First-principles data

* β-Si₃N₄(0001) surface with 6.0 NH₂/nm² and 6.0 NH/nm², reaction N-SiH(NMe2)2* + NH2 → N-SiH(NMe2)(NMeCH2)* + NH3 (hydrogen abstraction by a radical; following N-H* + SiH(NMe2)3 → N-SiH(NMe2)2* + HNMe2; the grafted Si is bonded to one NH of the surface), simulation cell of area 1.50 nm²: r2SCAN+rVV10 position of the slab's highest filled level on the vacuum scale prior to the reaction step -4.39 eV, vacuum-aligned lowest empty level of the slab before the surface reaction -0.66 eV, change in outward dipole moment per cell from the initial surface to the transition state -0.27 e Å
* a-SiO₂ surface with an areal OH density of 4.1 × 10¹⁴ cm⁻², reaction O-H* + Ta(NMe2)5 → O-Ta(NMe2)4* + HNMe2 (first ligand exchange), simulation cell of area 1.45 nm²: r2SCAN+rVV10 (remark: one patch of a glass that a learned potential made) highest occupied level of the slab relative to the vacuum level after the reaction and removal of any gaseous product -4.81 eV, energy of the slab's lowest unoccupied state relative to the vacuum level after reaction and removal of any gas-phase product -1.48 eV, change in outward dipole moment per cell from the pre-reaction to the post-reaction surface (any gaseous product removed) 0.37 e Å
* Ge(111):H (1 H per top Ge), etch step (*Ge)SiHF2 → *GeF + SiHF(g) (SiHF leaving), in-plane cell area of 1.25 nm²: r2SCAN+rVV10 (remark: its k-points omit Γ, so the gap may be too wide) vacuum-referenced highest occupied eigenvalue of the slab prior to the step -4.90 eV, LUMO level of the slab before the etch step (E_vac = 0) -3.41 eV, highest occupied energy level of the slab relative to vacuum after the reaction step and removal of any gaseous product -4.99 eV, slab LUMO energy vs. vacuum after reaction, with any gas-phase product removed -3.51 eV
* H/Si(100)-(2×1) with H-Si-Si-H dimers, etch step (*Si)2(*SiH)SiBr + Br2(g) → (*Si)(*SiH)SiBr2 + *SiBr (Br2 breaking the Si-Si back bond), in-plane cell area of 1.18 nm²: r2SCAN+rVV10 (remark: its k-points omit Γ, so the gap may be too wide) vacuum-referenced highest occupied eigenvalue of the slab prior to the step -5.45 eV, LUMO level of the slab before the etch step (E_vac = 0) -3.78 eV, highest occupied energy level of the slab relative to vacuum after the reaction step and removal of any gaseous product -5.61 eV, slab LUMO energy vs. vacuum after reaction, with any gas-phase product removed -3.89 eV
* clean AlAs(110), reaction NH3(g) → NH2* + H* (dissociative adsorption; NH2 goes to the Al atom and H to the As atom) at two bonded surface atoms (bare Al and bare As), 1.36 nm² cell: r2SCAN+rVV10 (remark: its k-points omit Γ, so the gap may be too wide) position of the slab's highest filled level on the vacuum scale prior to the reaction step -5.81 eV, vacuum-aligned lowest empty level of the slab before the surface reaction -3.96 eV
* bare (110)-oriented GaAs substrate, etch step (*AsH)(*Br)2GaBr → the surface without it + GaBr3(g) (GaBr3 leaving; once the site has reacted with 3 HBr), in-plane cell area of 1.35 nm²: r2SCAN+rVV10 (remark: its k-points omit Γ, so the gap may be too wide) vacuum-referenced highest occupied eigenvalue of the slab prior to the step -5.91 eV, LUMO level of the slab before the etch step (E_vac = 0) -4.21 eV, highest occupied energy level of the slab relative to vacuum after the reaction step and removal of any gaseous product -5.47 eV, slab LUMO energy vs. vacuum after reaction, with any gas-phase product removed -3.76 eV
* amorphous Si2N2O with 1.7 NH2, 3.4 OH and 3.4 NH per nm², reaction NH2* + H2O → OH* + NH3 (surface group's replacement), simulation cell of area 1.18 nm²: r2SCAN+rVV10 (remark: one patch of a glass that a learned potential made) position of the slab's highest filled level on the vacuum scale prior to the reaction step -5.59 eV, vacuum-aligned lowest empty level of the slab before the surface reaction -1.15 eV, change in outward dipole moment per cell from the initial surface to the transition state 0.15 e Å, Hirshfeld atomic charge q of the Si reaction center at the transition state 0.52 e
* bare (110)-oriented In₀.₅Ga₀.₅As substrate, etch step *GaBr + HBr(g) → *GaBr-Br + H (on 1 As), where Br is shared with Ga (HBr splitting its H-Br bond; once the site has reacted with 1 HBr), in-plane cell area of 1.46 nm²: r2SCAN+rVV10 (remark: its k-points omit Γ, so the gap may be too wide; the alloy is an ordered stand-in) vacuum-referenced highest occupied eigenvalue of the slab prior to the step -5.61 eV, LUMO level of the slab before the etch step (E_vac = 0) -3.97 eV